Q: What does r2SCAN+rVV10 give for Bi₃GaS₆ in Cmc2₁, no. 36?
A: The B_0 is 61 GPa.